According to SevenNet-l3i5 (machine-learned potential), Pb3SrO4 (Pm-3m, No. 221) has a K_0 of 81 GPa.
At the PET-OMat-S (machine-learned potential) level, Sn3Si6C (Imm2, No. 44) shows a K_0 of 74 GPa.
According to PET-OMat-S (machine-learned potential), CuNb5 (Cmmm, No. 65) has a K_0 of 159 GPa.
At the MACE-MPA-0 (machine-learned potential) level, LaAu2Zn2B (P4/mmm) shows a K_0 of 95 GPa.